Simulation summary

| formula | system | functional | remark | result |
|---|---|---|---|---|
| CH₃CH* dissociating to CH₃* + CH* on Si/Ti-terminated C54 TiSi₂(131) in the a < b < c axis convention | - | rev-vdW-DF2 | this method missed its lab check | activation barrier from the adsorbed reactant 1.29 eV |
| the reaction MoO2Cl2* → MoOCl2* + O* on Mo(110) precovered with 7.1 CO per nm² | 1.12 nm² cell | r²SCAN+rVV10//rev-vdW-DF2 | the same calculation in rev-vdW-DF2 missed its lab check on clean surfaces' barriers; it may split as it lands | activation barrier from the adsorbed reactant 0.41 eV |
| the reaction CNH2* → CNH* + H* on Al-terminated D023-ZrAl3(110) | - | rev-vdW-DF2 | this method missed its lab check | activation barrier from the adsorbed reactant 1.10 eV |
| CH₃CH(CH₃)NCCH₃(a) → CH₃C(CH₃)NCCH₃(a) + H(a) on the Al-terminated (101̄1) face of Ni₂Al₃ | - | RPBE//rev-vdW-DF2 | - | activation barrier from the adsorbed reactant 1.15 eV |
| the reaction CH3OH* → CH3O* + H* on Ir(211) precovered with 1.6 (Cp) per nm² | 1.82 nm² cell | RPBE//rev-vdW-DF2 | - | activation barrier from the adsorbed reactant 0.49 eV; reverse activation barrier from the separately adsorbed products 1.20 eV |
| HI* → H* + I* on Si-terminated tetragonal MoSi₂(112) with 6.5 I/nm² precoverage | 1.24 nm² cell | r²SCAN+rVV10//rev-vdW-DF2 | the same calculation in rev-vdW-DF2 missed its lab check on clean surfaces' barriers; the surface itself rearranges; the layer has a lower arrangement that the search missed | activation barrier from the adsorbed reactant 0.42 eV |
| reaction Ru(chd)(CO)3* → Ru(chd)(CO)2* + CO* on Ru(10-15) precovered with 5.9 O per nm² | 1.69 nm² cell, chd: 1,3-cyclohexadiene | RPBE//rev-vdW-DF2 | a ligand is bound by another atom than usual; the layer rearranges into a higher form than its reference, and a lower one may exist; an adsorbed state may be short-lived; the search may have missed a lower arrangement of the layer; the reactant is unbound in this method, so this means little; the top lies below the separated reactants or products | activation barrier from the adsorbed reactant -0.02 eV |
| the reaction Ni(PF3)* → Ni* + PF3* on Ni-terminated δ-Ni2Si(100) (axes b < a < c) precovered with 15.3 Si per nm² | 1.05 nm² cell | RPBE//rev-vdW-DF2 | - | activation barrier from the adsorbed reactant 1.16 eV; reverse activation barrier from the separately adsorbed products 0.29 eV |
| reaction Rh(C2H4)2(Cp)* → Rh(C2H4)2* + (Cp)* on Rh(111) precovered with 5.1 O per nm² | 1.57 nm² cell | RPBE//rev-vdW-DF2 | only an estimate, as no saddle converged | activation barrier from the adsorbed reactant 1.52 eV |
| reaction NiCp(NO)* → Ni(cyclo[CCHCHCHCH])(NO)* + H* on Al-terminated NiAl(100) | - | rev-vdW-DF2 | this method missed its lab check; an adsorbate's ring lies on the surface, and has nearly left its metal; it probably has a faster way to split | activation barrier from the adsorbed reactant 1.23 eV |
| Cu(hfac)(cod)* → Cu(cyclo[CCH₂CH₂CHCHCH₂CH₂CH])(hfac)* + H* on the Al-terminated θ-CuAl₂(001) surface with 1.6 CH₃CH(CH₂)CH₃ nm⁻² preadsorbed | 1.83 nm² cell, cod: 1,5-cyclooctadiene, hfac: hexafluoroacetylacetonate | RPBE//rev-vdW-DF2 | the surface itself rearranges; an adsorbed state may be short-lived; it may split as it lands; the layer has a lower arrangement that the search missed; the barrier may be too high, as the path starts above the reactants' lowest state; the barrier may be too low, as DFT didn't follow the whole path | activation barrier from the adsorbed reactant 0.89 eV |
| SiHCl₃* → SiHCl₂* + Cl* on the Si-terminated NbSi₂(101̄2) surface with 7.8 CH₃/nm² preadsorbed | 1.53 nm² cell | RPBE//rev-vdW-DF2 | the surface itself rearranges; the barrier may be too high, as the path starts above the reactants' lowest state; the layer rearranges into a higher form than its reference, and a lower one may exist; may include a further rebuilding of the surface; the barrier may be too low, as DFT didn't follow the whole path; the reactant is unbound in this method, so this means little | activation barrier from the adsorbed reactant 2.95 eV |
| bond scission in adsorbed SiCl₂N(CH₃)₂ yielding SiClN(CH₃)₂* + Cl* on the Ni/Si termination of NiSi(010) (Miller indices for b < a < c) | - | r²SCAN+rVV10//rev-vdW-DF2 | the same calculation in rev-vdW-DF2 missed its lab check; the barrier may be too low, as DFT didn't follow the whole path | activation barrier from the adsorbed reactant 0.26 eV |
| loss of N(CH₃)₂ from Al(N(CH₃)₂)2(EtCp)* to give Al(N(CH₃)₂)(EtCp)* and N(CH₃)₂* on the mixed Al/Ru termination of RuAl(110) | - | RPBE//rev-vdW-DF2 | an adsorbate's ring lies on the surface, and has nearly left its metal | activation barrier from the adsorbed reactant 1.24 eV |